Computed values

When CdBrF [Imma, orthorhombic] is calculated with r2SCAN, the average volume per atom is 23.1 Å3/atom.

When KZn4P3 [R-3m, rhombohedral] is calculated with PBE, the magnetic moment per atom is 0.00 μB/atom.